Computed values

monoclinic Cs3YBi2Se6 in C2/m was studied in r²SCAN+rVV10, where its net spin moment equals 0.0 μ_B/atom.

monoclinic Rh2SiSe5 in P2/m was studied in r2SCAN meta-GGA, where its E_f equals -0.6 eV per atom.

monoclinic AgHf2Se4 in P2/m was studied in r²SCAN+rVV10, where its E_f equals -1.2 eV per atom.

Within r2SCAN meta-GGA, the (100) surface of CrTe2 in Pa-3 is found to have an E_vac − EF of 4.8 eV.

orthorhombic CuWF8 in Pnma was studied in r²SCAN+rVV10, where its volume equals 13 Å^3/atom.

tetragonal Y2O2Se in I4/mmm was studied in r²SCAN+rVV10, where its net spin moment equals 0.0 μ_B/atom.

ZrFeSi in Pnma (no spin) was studied in r2SCAN meta-GGA, where its volume equals 15 Å^3/atom.

Within r2SCAN meta-GGA, Cs2AgBi in Cmcm is found to have a ρ_calc of 5.44 g/cm³, a decomposition energy (negative if stable) of -18 meV/atom and an atomisation energy per atom of 2.06 eV per atom.

Within r2SCAN meta-GGA, the (110) cubic LiHfPtAl surface in F-43m is found to have an E_vac − EF of 3.4 eV.

Within r2SCAN meta-GGA, hexagonal Y4CoSi2 in P-6 is found to have a volume of 23 Å^3/atom.

trigonal AlSi3C3N in P3m1 was studied in AFQMC on cohesion (against r²SCAN), where its cohesive energy correction ΔE_coh from AFQMC equals 0.02 eV per atom.

tetragonal MnO in P42/mnm was studied in r²SCAN+U, where its energy of the lowest non-altermagnetic order relative to the lowest altermagnetic order equals -3.6 meV per magnetic atom.

monoclinic Ti2TaC in C2/m was studied in r2SCAN meta-GGA, where its ρ_calc equals 8.28 g/cm³, its decomposition energy (negative if stable) equals 48 meV/atom, its atomisation energy per atom equals 6.75 eV per atom and its electronic density of states at the Fermi level N(EF) equals 0.67 per eV per atom.

monoclinic HgCd2BeTe4 in P21 was studied in r²SCAN+rVV10, where its ρ_calc equals 6.32 g/cm³, its decomposition energy (negative if stable) equals 15 meV/atom and its atomisation energy per atom equals 2.56 eV per atom.

the (011) orthorhombic NiGe surface (no spin) was studied in r2SCAN meta-GGA, where its specific surface energy equals 1.3 J/m^2.

orthorhombic BiSbCl8 in Pnma was studied in r2SCAN meta-GGA, where its volume equals 32 Å^3/atom.

Within r²SCAN+rVV10, hexagonal ZnBe2S3 in P61 is found to have an E_f of -1.1 eV per atom.

Within HSE06 hybrid DFT, orthorhombic Y3MoN5 in Pnma is found to have a theoretical energy band gap of 2.3 eV.

hexagonal La7B in P63/mmc was studied in r2SCAN meta-GGA, where its theoretical energy band gap equals 0.0 eV.

Within r²SCAN+rVV10, monoclinic Cu2PO4 in C2/c is found to have a theoretical energy band gap of 1.1 eV.

Within r²SCAN+U, cubic RbAgNiF6 in F-43m is found to have a shear elastic modulus of 42 GPa and a tensile modulus of 108 GPa.

Ni6Ir in P-1 was studied in r2SCAN meta-GGA, where its net spin moment equals 0.8 μ_B/atom.

Within r²SCAN+rVV10, triclinic K3Mn5Al2Ge2O18 in P1 is found to have a net spin moment of 0.0 μ_B/atom.

orthorhombic Li2B3O4N in Cmc21 was studied in r²SCAN, from the elastic constants, where its longitudinal elastic wave velocity of the polycrystalline aggregate equals 10.54 km/s, its vt (polycrystal) equals 6.23 km/s and its Debye characteristic temperature from elastic data equals 1058 K.

tetragonal CdZnSn2Sb4 in I-42m was studied in r²SCAN+rVV10, where its ρ_calc equals 5.74 g/cm³, its decomposition energy (negative if stable) equals 11 meV/atom, its atomisation energy per atom equals 2.70 eV per atom and its electronic density of states at the Fermi level N(EF) equals 0.04 per eV per atom.

Within r²SCAN+U, triclinic CoCrZrO5 in P-1 is found to have a volume of 11 Å^3/atom.

Within r²SCAN+rVV10, Ge2Se5 in C2/c is found to have an E_f of -0.2 eV per atom.

orthorhombic MnAuSi2 in Amm2 was studied in r2SCAN meta-GGA, where its volume equals 15 Å^3/atom.

BP3N6 in C2 was studied in HSE06 hybrid DFT, where its theoretical direct band gap equals 4.02 eV.

orthorhombic NiWSiO6 in Pna21 was studied in r²SCAN+U, where its volume equals 11 Å^3/atom.

Rh2FeAl in P4/mmm was studied in the RPA on formation and cohesion (on r²SCAN's orbitals), where its atomisation energy per atom within the random phase approximation (RPA) equals 5.36 eV per atom and its formation energy from exact exchange plus RPA correlation (EXX+RPA) equals -0.67 eV per atom.

Within r2SCAN meta-GGA, orthorhombic FeGa2Ge in Cmcm is found to have a net spin moment of 0.0 μ_B/atom.